Calculated properties

A Ga atom (neighbours O at 1.81, 1.84 and 1.90 Å; nearest metal Ga at 2.73 Å; 1.64 Å from the defect) with the most spin in its sphere at an O vacancy (charge +1; the missing O was bonded to 2 Ga and 1 Zn; nearest metals Ga at 1.6 Å, Ga at 1.8 Å, Zn at 2.5 Å, Ga at 3.4 Å and Zn at 3.5 Å) in amorphous In-Ga-Zn oxide (In:Ga:Zn = 1:3:6) was studied in HSE06 on r2SCAN geometries (remark: a learned potential made the glass; this form is never the stable one in HSE06), where its local s spin magnetization inside the PAW sphere equals 0.054 electrons, its atomic p spin population (PAW sphere) equals 0.096 electrons and its d-orbital spin population in the atom's PAW sphere equals 0.015 electrons.